{"compound": "CaNi₂Sn₂O₇", "space_group": "I4/mmm, tetragonal", "method": "optPBE-vdW", "remark": "not the ground state", "net magnetic moment μ [μ_B/atom]": 0.32}